DFT results

We ran r²SCAN on La6PdAu2N (No. 14) and found that its nearest-neighbour La–N distance is 2.56 angstrom, its nearest-neighbour La–Pd distance is 2.93 angstrom and its nearest-neighbour La–Au distance is 3.10 angstrom.